Calculated properties

1. LaY3O6 [Ia-3]: HSE06 hybrid DFT electronic dielectric constant 3.61, minimum optical phonon frequency at q = 0 75 cm^-1, maximum phonon frequency ω_max at Γ (with NAC) 611 cm^-1
2. BaSrMgTeO6 [F-43m]: HSE06 hybrid DFT electronic dielectric constant 3.48, minimum optical phonon frequency at q = 0 29 cm^-1, maximum phonon frequency ω_max at Γ (with NAC) 774 cm^-1